Calculated properties

r²SCAN molecular dynamics run on rearranged form of amorphous Si3N4 with F and NH, recoil ejection of Si from the surface, kick along the outward normal to the Si atom, which has 4 Si-N bonds to the surface and lies 1.73 Å below the highest atom, 1.16 nm² cell at 0 K, one trajectory after a recoil of 18.44 eV (remark: a learned potential made the glass) finished: atomic-sphere magnetic moment of the Si at t = 51.32 fs = 0.33 μ_B, atomic-sphere magnetic moment of the Si at t = 67.82 fs = 0.42 μ_B, atomic-sphere magnetic moment of the Si at t = 90.32 fs = 0.52 μ_B